CaInCrF6 [P312] (on the lattice of CaInVF6) was studied in HSE06, where its magnetization M equals 0.3 μ_B/atom.

CoCrF6 [R-3] was studied in HSE06 (remark: not the ground state), where its magnetization M equals 0.9 μ_B/atom.

Within PBEsol+U, LiFeI4 [I-4] is found to have a magnetization M of 0.0 μ_B/atom.

Within HISS, SrTbZn2Ga2 [P-3m1] is found to have a magnetization M of 1.0 μ_B/atom.

Within HSE03, MnPdCuGe2 [I-4m2] is found to have a magnetization M of 0.8 μ_B/atom.

Within PBEsol, CoNiAg [Imm2] (fixed CoNiCu cell) is found to have a magnetization M of 0.7 μ_B/atom.

FePd2Cu [P4/mmm] (-0.75% uniaxial strain parallel to [001]) was studied in rev-vdW-DF2, where its magnetization M equals 0.9 μ_B/atom.

Within LDA, Mn2AgAl3 [P4/mmm] is found to have a magnetization M of 0.6 μ_B/atom.

MnCo3Ga4 [P4/mmm] (+1% uniaxial strain along [001]) was studied in HISS, where its magnetization M equals 1.0 μ_B/atom.

cuprous hexafluoroantimonate [R-3] was studied in PBEsol, where its magnetization M equals 0.0 μ_B/atom.

Within LDA, La6MnZnN2 [I4/mmm] is found to have a magnetization M of 0.3 μ_B/atom.

Within HSE06, TbAgTe2 [P-42_1m] (at 1 gigapascals) is found to have a magnetization M of 0.0 μ_B/atom.

ScNi5 [Cmmm] was studied in SCAN, where its magnetization M equals 0.3 μ_B/atom.

Within rMGGAC, RuCoAl [Cmcm] ((001) biaxial strain, ε = +1.6%) is found to have a magnetization M of 1.0 μ_B/atom.

Within PBEsol+SOC, Mn4CP [I422] (remark: doubtful: the result may owe much to the strain of another method's geometry) is found to have a magnetization M of 1.4 μ_B/atom.

La2Co2O3S2 [I4/mmm] was studied in r2SCAN+rVV10 (remark: not the ground state), where its magnetization M equals 0.7 μ_B/atom.

Within LDA+U, LiMn3S4F2 [P-3m1] is found to have a magnetization M of 1.2 μ_B/atom.

Zr2Co2FeNi [C2/m] (on the lattice of Zr2Co2NiPd) was studied in PBEsol, where its magnetization M equals 0.4 μ_B/atom.

Fe3Si [Fm-3m] (-2.4% uniaxial strain along [110]) was studied in r2SCAN+rVV10, where its magnetization M equals 1.7 μ_B/atom. In the lab, unstrained Fe3Si (D0_3, Fm-3m) shows a saturation moment per atom of 1.15 μB (polycrystal, 300 K, MPMS magnetometry).

Within r2SCAN, FeRh2In [P4/mmm] (-1.5% uniaxial strain parallel to [100]) is found to have a magnetization M of 1.2 μ_B/atom.

Within SCAN+rVV10, VInSbF6 [P3] is found to have a magnetization M of 0.3 μ_B/atom.

Within r2SCAN+SOC, LaTi2Ga2 [I4/mmm] is found to have a magnetization M of 0.5 μ_B/atom.

Within SOGGA11, Co4Ni2Pt3 [C2/m] is found to have a magnetization M of 1.0 μ_B/atom.

Within MS1, BaLaV2O5 [P4/mmm] is found to have a magnetization M of 0.5 μ_B/atom.

BaMnSnSb [Cmcm] was studied in r2SCAN, where its magnetization M equals 1.0 μ_B/atom.

Ta2NbVS8 [Pmm2] was studied in r2SCAN+rVV10 (remark: doubtful), where its magnetization M equals 0.3 μ_B/atom.

Within r2SCAN+SOC, vanadium(IV) telluride [P-3m1] (+2.4% [1-100]/[0001] shear strain) (remark: doubtful: the cells may be in different spin or electronic states, so their differences needn't come from the stated change) is found to have a magnetization M of 0.4 μ_B/atom.

Within HSE06, Ga2FeAsS3 [Cm] (fixed Ga2AlAsS3 cell) is found to have a magnetization M of 0.7 μ_B/atom.

Co3Pt6Ni2Pd [P-1] was studied in LDA, where its magnetization M equals 0.8 μ_B/atom.

Cu2MnSiSe4 [I-42m] ((001) biaxial strain, ε = +1.6%) was studied in rMGGAC, where its magnetization M equals 0.6 μ_B/atom.

Within WC, Li3CeBi2 [P-3m1] ((10-10) in-plane biaxial strain of +1.5%, no out-of-plane cell relaxation) is found to have a magnetization M of 0.2 μ_B/atom.

VPb2Cl6 [C2/m] was studied in r2SCAN+rVV10, where its magnetization M equals 0.3 μ_B/atom.